Nb7Rh (No. 166) | r2SCAN | plasma frequency: 5.71 eV | vF,rms: 5.46 ×10⁵ m/s | ρ·λ: 8.94 ×10⁻¹⁶ Ω m² | minimum plasma frequency: 5.62 eV | ωp,max: 5.76 eV | electrical resistivity times electron mean free path (ρ·λ) for transport along the best axis: 8.88 ×10⁻¹⁶ Ω m²
TaNb2C2 (R-3m) | r2SCAN | V/N: 13 Å^3/atom
Sr2IrSi (No. 160) | r2SCAN+rVV10 | width of the energy range where the principal components of Re ε differ in sign: 0.18 eV | average interband dielectric loss factor ε″ over the 800–2500 nm band: 13
MgTiRh2 (No. 123) | r2SCAN | DOS(EF): 0.21 per eV per atom
Zn3Ga2Al3 (No. 71) | r2SCAN | reflectance at a wavelength of 450 nm: 89 % | reflectance at a wavelength of 550 nm: 88 % | reflectance at a wavelength of 633 nm: 84 % | reflectance at a wavelength of 650 nm: 84 %
LaMg6Ni6 (Immm) | r2SCAN | reflectance at a wavelength of 450 nm: 50 % | reflectance at a wavelength of 550 nm: 57 % | reflectance at a wavelength of 633 nm: 66 % | reflectance at a wavelength of 650 nm: 66 %
Pt2GaBi (No. 11) | r2SCAN | average QTAIM atomic volume of Pt: 21.2 Å³ | average QTAIM atomic volume of Ga: 12.5 Å³ | average QTAIM atomic volume of Bi: 23.0 Å³
La3O3(PO4) (C2/m) | r2SCAN | nearest-neighbour bond length d(P–O): 1.53 Å | nearest-neighbour bond length d(La–O): 2.33 Å
La8CoNiPt2 (No. 10) | r2SCAN | net magnetization: 0.1 μB/atom
ordered Ni5Ga1.5Al1.5 (No. 6) | r2SCAN | formation energy: -0.5 eV per atom
CuInCr4Te8 (No. 216) | r2SCAN+rVV10 | plasma frequency: 0.59 eV | vF,rms: 2.50 ×10⁵ m/s | ρ·λ: 438 ×10⁻¹⁶ Ω m² | transport spin polarisation: -42 %
SrCoP2O7 (No. 14) | r2SCAN+U | occupation n_3d per Co atom: 7.2 | occupied Co 3d band center relative to the valence band maximum: -2.37 eV | occupation n_3p per P atom: 1.1 | occupied P 3p band center relative to the valence band maximum: -5.75 eV | occupation n_2p per O atom: 5.1 | occupied O 2p band center relative to the valence band maximum: -3.37 eV